Computed values

According to r2SCAN+rVV10, Au_5 on fully CH₃-terminated Si(111) (one CH₃ on each top Si atom) (no reaction with the surface) (remark: this method missed its lab check; a larger cell may hold a lower, longer shape; the program warned about an electronic state) has an energy of the heaped or upright form less the flat-lying form of 0.15 eV.
According to r2SCAN+rVV10, a supported Au_3 cluster on hydroxylated α-Al₂O₃(0001) at a bridging-OH density of 15.3 nm⁻² (no reaction with the surface) (remark: this method missed its lab check; may include a change of the surface itself; the flat form isn't level) has an energy of the heaped or upright form less the flat-lying form of -0.54 eV.